Calculated properties

Crystal & System & Method & Remark & Result \\
\hline
ZnF2(110) & reaction ZnH2* → Zn vacancy + ZnH2(g) at a top Zn atom (originally bonded to 5 F), 1.65 nm² cell & HSE06-D3(BJ)//r²SCAN+rVV10 & not checked against measurements; a state may be metastable & ΔE$_{des}$ of the etch product 1.98 eV \\
bare Cu(111) versus methylated amorphous SiO$_{2}$ (SiOCH model) with 2.8 Si-CH$_{3}$ per nm² and 1.4 OH per nm² & initial uptake of tricarbonyl(2,3-dimethylbutadiene)ruthenium after the inhibitor 3-hexyne (100 Pa; a layer with a one-molecule gap in each cell wherever it stays), gas-phase precursor at a pressure of 10 Pa & transition-state theory on r²SCAN+rVV10 (no better than guessing on published processes) & this method missed its lab check on sticking probabilities; first steps on ideal surfaces, not a film's selectivity; one patch of a glass that a learned potential made; the limits are for a further step that takes 1 s or no time; the slab may have a lower form; this approach missed its lab check on selectivity; uptake on Cu(111) is rough; uptake on SiOCH may be too low & log10 uptake-rate ratio, Cu(111) over SiOCH, at 250 °C (lower bound) 0.5; log10 uptake-rate ratio, Cu(111) over SiOCH, at 350 °C (lower bound) -0.6; upper limit of log10(R_Cu(111)/R_SiOCH) for uptake at 250 °C 5.0; upper limit of log10(R_Cu(111)/R_SiOCH) for uptake at 350 °C 5.5 \\
amorphous Al$_{2}$O$_{3}$ film surface with an areal OH density of 7.2/nm² & reaction O-H* + MoO2Cl2 → O-MoO2Cl* + HCl at a full inhibitor layer of pivalic acid (bound by tBuCOOH + OH* → C5H9O2* + H2O; 3.6 per nm²), 1.11 nm² surface unit cell & optB88-vdW//r²SCAN+rVV10 & not checked against measurements; one patch of a glass that a learned potential made; other bonds change too; the slab has a lower form & ΔE$_{rxn}$ (separated reactants → separated products) 2.17 eV \\
Sb-substituted Si$_{3}$Ge (P-4m2, 6.25% of Ge atoms replaced, dopant density 7.5×10²⁰ cm⁻³) & ordered alloy, periodically repeated neutral dopants, lattice constants fixed at the undoped r2SCAN values, no SOC & TASK on r²SCAN geometries & the same calculation in HSE06 missed its lab check; the sampled k-points may miss some valleys & height of the Fermi level above the valence band top 1.187 eV; m*$_{e}$,opt 0.432 m_0; Drude plasma frequency 1.55 eV \\